When Sr2H3I (space group No. 164) is calculated with r2SCAN, the ⟨q_Bader⟩(Sr) is 1.50 e, the ⟨q_Bader⟩(H) is -0.74 e and the ⟨q_Bader⟩(I) is -0.79 e. When CaY2Mg6 (space group P6/mmm) is calculated with r2SCAN, the ω_p is 4.00 eV, the root-mean-square Fermi velocity is 4.51 ×10⁵ m/s, the figure of merit ρ_0λ is 15.5 ×10⁻¹⁶ Ω m², the minimum plasma frequency is 3.56 eV, the maximum plasma energy ħω_p is 4.76 eV and the product of bulk resistivity and mean free path (ρ_0λ) along the optimal axis is 10.6 ×10⁻¹⁶ Ω m². When ordered LaIn0.8Ga0.2 (space group No. 123) is calculated with r2SCAN, the bulk elastic modulus is 52 GPa. When RbLaGeSe4 (space group P21) is calculated with r²SCAN+rVV10, the mean Rb Bader volume is 29.1 Å3, the mean La Bader volume is 22.1 Å3, the mean Ge Bader volume is 14.8 Å3 and the mean Se Bader volume is 36.9 Å3. When SrPdPtSn2 (space group No. 119) is calculated with r2SCAN, the orbital-resolved DOS at E_F for Sr 4d (eV⁻¹ per Sr atom) is 0.47, the orbital-resolved DOS at E_F for Pd 4d (eV⁻¹ per Pd atom) is 0.29, the orbital-resolved DOS at E_F for Pt 5d (eV⁻¹ per Pt atom) is 0.36, the orbital-resolved DOS at E_F for Sn 5s (eV⁻¹ per Sn atom) is 0.060 and the orbital-resolved DOS at E_F for Sn 5p (eV⁻¹ per Sn atom) is 0.50. When NaAl(CO3)(OH)2 (space group No. 74) is calculated with r2SCAN, the ⟨q_Bader⟩(Na) is 0.90 e, the ⟨q_Bader⟩(Al) is 2.60 e, the ⟨q_Bader⟩(H) is 0.65 e, the ⟨q_Bader⟩(C) is 2.37 e and the ⟨q_Bader⟩(O) is -1.43 e. We ran r2SCAN on TaV2Sn (space group No. 123) and found that its ω_p is 3.08 eV, its root-mean-square Fermi velocity is 2.79 ×10⁵ m/s, its figure of merit ρ_0λ is 15.6 ×10⁻¹⁶ Ω m², its minimum plasma frequency is 3.02 eV, its maximum plasma energy ħω_p is 3.21 eV and its product of bulk resistivity and mean free path (ρ_0λ) along the optimal axis is 15.4 ×10⁻¹⁶ Ω m². When Ca4ScAg5 (space group P4/mmm) is calculated with r2SCAN, the absorptive part of the interband relative permittivity at 0.5 eV is 61, the absorptive part of the interband relative permittivity at 0.75 eV is 21, the absorptive part of the interband relative permittivity at 1 eV is 9.1, the absorptive part of the interband relative permittivity at 1.25 eV is 6.9, the absorptive part of the interband relative permittivity at 1.5 eV is 7.0 and the absorptive part of the interband relative permittivity at 2 eV is 7.5.